[r2SCAN shifted to the HSE06 gap] Ca3GaN3 (P21/c): refractive index at long wavelengths = 2.31, electronic permittivity = 5.32, refractive index at 589 nm = 2.42, birefringence at long wavelengths = 0.020, birefringence at 589 nm = 0.032, Abbe number = 15